DFT results

YIrRh2C [P4/mmm]; GGA-PBEsol; formation energy: -0.45 eV atom⁻¹